{"formula": "Rh2O3(II)-type Ga2O3", "case": "CB electrons", "xc": "r2SCAN + spin-orbit coupling", "S at carrier concentration 1e+18 cm⁻³ and T = 300 K [μV/K]": -311, "S at carrier concentration 1e+19 cm⁻³ and T = 300 K [μV/K]": -134, "S at carrier concentration 1e+20 cm⁻³ and T = 300 K [μV/K]": -35}
{"formula": "ScHCl", "sg": "R-3m, No. 166", "case": "CB electrons", "xc": "r2SCAN + spin-orbit coupling", "remark": "The undoped crystal's own electrons and holes change the coefficient by 10 μV/K or more up to 10²¹ per cm³ at 300 K, up to 10²¹ at 600 K and up to 10²¹ at 900 K, and the second set's often at heavier doping and lower temperature too. Those values hang on the overlap, and on giving electrons and holes the same relaxation time. r2SCAN can close a real gap. HSE06 gives these bands no gap", "S at carrier concentration 1e+18 cm⁻³ and T = 300 K [μV/K]": -31, "S at carrier concentration 1e+19 cm⁻³ and T = 300 K [μV/K]": -31, "S at carrier concentration 1e+20 cm⁻³ and T = 300 K [μV/K]": -32, "S at carrier concentration 1e+21 cm⁻³ and T = 300 K [μV/K]": -30}
{"formula": "sillimanite (Al2SiO5)", "sg": "Pnma", "case": "electrons", "xc": "HSE06 + spin-orbit coupling", "S at carrier concentration 1e+18 cm⁻³ and T = 300 K [μV/K]": -383, "S at carrier concentration 1e+19 cm⁻³ and T = 300 K [μV/K]": -194, "S at carrier concentration 1e+20 cm⁻³ and T = 300 K [μV/K]": -59}
{"formula": "ordered Hf0.5Ti0.5Se2", "sg": "P2/m, No. 10", "case": "CB electrons", "xc": "HSE06 + spin-orbit coupling", "S at carrier concentration 1e+18 cm⁻³ and T = 300 K [μV/K]": -525, "S at carrier concentration 1e+19 cm⁻³ and T = 300 K [μV/K]": -349, "S at carrier concentration 1e+20 cm⁻³ and T = 300 K [μV/K]": -182, "S at carrier concentration 1e+21 cm⁻³ and T = 300 K [μV/K]": -77}
{"formula": "double perovskite Sr2NdTaO6", "case": "p-type carriers", "xc": "HSE", "remark": "The holes are so heavy that they may hop rather than move in bands, which the calculation assumes", "S at carrier concentration 1e+18 cm⁻³ and T = 300 K [μV/K]": 786, "S at carrier concentration 1e+19 cm⁻³ and T = 300 K [μV/K]": 587, "S at carrier concentration 1e+20 cm⁻³ and T = 300 K [μV/K]": 389, "S at carrier concentration 1e+21 cm⁻³ and T = 300 K [μV/K]": 195}
{"formula": "AgBi3O2(PO4)2", "sg": "P1, No. 1", "case": "p-type carriers", "xc": "HSE06 + spin-orbit coupling", "S at carrier concentration 1e+18 cm⁻³ and T = 300 K [μV/K]": 659, "S at carrier concentration 1e+19 cm⁻³ and T = 300 K [μV/K]": 461, "S at carrier concentration 1e+20 cm⁻³ and T = 300 K [μV/K]": 268, "S at carrier concentration 1e+21 cm⁻³ and T = 300 K [μV/K]": 98}
{"formula": "Si2TeSe3", "sg": "Cm", "case": "holes", "xc": "HSE06 + spin-orbit coupling", "S at carrier concentration 1e+18 cm⁻³ and T = 300 K [μV/K]": 615, "S at carrier concentration 1e+19 cm⁻³ and T = 300 K [μV/K]": 418, "S at carrier concentration 1e+20 cm⁻³ and T = 300 K [μV/K]": 227, "S at carrier concentration 1e+21 cm⁻³ and T = 300 K [μV/K]": 72}
{"formula": "alpha-LiBNH5", "case": "p-type carriers", "xc": "r2SCAN + spin-orbit coupling", "S at carrier concentration 1e+18 cm⁻³ and T = 300 K [μV/K]": 721, "S at carrier concentration 1e+19 cm⁻³ and T = 300 K [μV/K]": 523, "S at carrier concentration 1e+20 cm⁻³ and T = 300 K [μV/K]": 325, "S at carrier concentration 1e+21 cm⁻³ and T = 300 K [μV/K]": 129}
{"formula": "Ba2Ta2O7", "sg": "Imma", "case": "holes", "xc": "r2SCAN + spin-orbit coupling", "S at carrier concentration 1e+18 cm⁻³ and T = 300 K [μV/K]": 670, "S at carrier concentration 1e+19 cm⁻³ and T = 300 K [μV/K]": 472, "S at carrier concentration 1e+20 cm⁻³ and T = 300 K [μV/K]": 278, "S at carrier concentration 1e+21 cm⁻³ and T = 300 K [μV/K]": 103}
{"formula": "LiBaSb", "sg": "P6_3/mmc, No. 194", "case": "p-type carriers", "xc": "r2SCAN + spin-orbit coupling", "remark": "The undoped crystal's own electrons and holes change the coefficient by 10 μV/K or more up to 10¹⁸ per cm³ at 900 K, and the second set's often at heavier doping and lower temperature too. Those values hang on the gap, and on giving electrons and holes the same relaxation time. r2SCAN usually makes a gap too narrow. HSE06 gives these bands a gap of 1.04 eV", "S at carrier concentration 1e+18 cm⁻³ and T = 300 K [μV/K]": 399, "S at carrier concentration 1e+19 cm⁻³ and T = 300 K [μV/K]": 213, "S at carrier concentration 1e+20 cm⁻³ and T = 300 K [μV/K]": 73, "S at carrier concentration 1e+21 cm⁻³ and T = 300 K [μV/K]": 21}
{"formula": "LaY2In3Te6", "sg": "C2/m, No. 12", "case": "CB electrons", "xc": "r2SCAN + spin-orbit coupling", "remark": "The undoped crystal's own electrons and holes change the coefficient by 10 μV/K or more up to 10¹⁸ per cm³ at 300 K, up to 10²⁰ at 600 K and up to 10²⁰ at 900 K, and the second set's often at heavier doping and lower temperature too. Those values, of which some even have their sign reversed, hang on the gap, and on giving electrons and holes the same relaxation time. r2SCAN usually makes a gap too narrow. HSE06 gives these bands a gap of 0.28 eV", "S at carrier concentration 1e+18 cm⁻³ and T = 300 K [μV/K]": -257, "S at carrier concentration 1e+19 cm⁻³ and T = 300 K [μV/K]": -383, "S at carrier concentration 1e+20 cm⁻³ and T = 300 K [μV/K]": -203, "S at carrier concentration 1e+21 cm⁻³ and T = 300 K [μV/K]": -56}
{"formula": "Ag2SeO4", "sg": "Fddd", "case": "electrons", "xc": "HSE06 + spin-orbit coupling", "S at carrier concentration 1e+18 cm⁻³ and T = 300 K [μV/K]": -366, "S at carrier concentration 1e+19 cm⁻³ and T = 300 K [μV/K]": -179, "S at carrier concentration 1e+20 cm⁻³ and T = 300 K [μV/K]": -52}